Simulation summary

At the PBEsol level, ordered Hf0.5Zr0.5SiO4 in I-4m2 shows a formation energy per atom of -3.29 eV atom⁻¹.

At the PBE level, CdCl8Li5Na in Immm shows a crystal density of 2.521 g/cm3, a mean NN distance of 2.616 Å, an a-axis length of 7.447 Å, a unit-cell parameter b of 7.562 Å, a lattice parameter c of 10.62 Å and a Na–neighbour distance averaged over the 6 closest atoms of 2.735 Å.

According to MACE-MPA-0+D3(BJ) (machine-learned potential), MoSi6W2 in C222 (remark: without LO-TO splitting) has a highest-frequency Γ mode without LO–TO splitting of 453 cm-1.

At the PET-OMat-S (machine-learned potential) level, CrGe2SeS2 in Immm shows a mean atomic volume of 19.6 Å³ per atom.